InGaZnO<sub>4</sub> in a low-density amorphous state at 5.24 g/cm³, O atom (neighbours Zn at 1.88 Å (which has 4 O), Zn at 1.93 Å (4 O), In at 2.01 Å (5 O); 2.99 Å from the defect) at an O vacancy holding one H (charge +1; as H on metal; the missing O was bonded to 2 In and 2 Zn; nearest metals In at 2.2 Å, Zn at 2.3 Å, Zn at 3.2 Å, In at 3.3 Å and Ga at 3.5 Å) by HSE06 on r²SCAN geometries (remark: such values missed their lab check; a learned potential made the glass; includes a lasting rearrangement of the glass) => quadrupole coupling C_Q of ¹⁷O 5.77 MHz, field-gradient asymmetry η 0.45